Calculated properties

crystal	space group	system	theory	result
ScTlF6	R-3	at 20 GPa	HSE06	lattice constant a 4.757 Å; lattice constant c 14.06 Å; density 6.568 g/cm³; mean distance to the nearest neighbour 1.976 Å; shortest distance from Sc to its first shell of neighbours 1.959 Å; longest distance from Sc to its first shell of neighbours 1.959 Å
NiFe7	R-3m	-	r²SCAN	density of states within about 0.2 eV of the Fermi level 0.459 states/eV per atom; spin polarisation near the Fermi level -44.38 %; largest spin moment on one atom 2.956 μB
RhPtW	P4/nmm	-	PET-OMat-S (machine-learned potential)	shear modulus (Hill average) 98.47 GPa; Young's modulus (Hill average) 260.4 GPa; elastic constant C11 437.8 GPa; elastic constant C12 113.9 GPa; elastic constant C13 184.9 GPa; elastic constant C33 353.0 GPa
CsRb5C2O6F2	Pm	-	r²SCAN	density 3.888 g/cm³; mean distance to the nearest neighbour 2.011 Å; lattice constant a 7.618 Å; lattice constant b 6.014 Å; lattice constant c 7.653 Å; β of the conventional cell 119.0 °
ordered Cd0.25Hg0.25Zn0.5Se	P-42m	-	PET-MAD-S 1.6 (machine-learned potential)	volume 25.8 Å³/atom
V2HfSrO8	C2/m	+1.5% uniaxial strain along [001]	r²SCAN0	calculated smallest direct gap 5.734 eV
CuAgZr	I4mm	-	AM05	formation energy -0.07 eV/atom
SnCd3Te4	I-42m	on the lattice of Zn3SnTe4	B1WC	calculated band gap 1.04 eV